With rev-vdW-DF2, we obtain for neutral H in an interstitial position (H_i) in C3Hf2NV2 [Pmmm] (32-atom supercell, referenced to the pure elements) (remark: doubtful: it includes the strain energy of another functional's geometry) a defect formation enthalpy ΔH_f of 1.4 eV.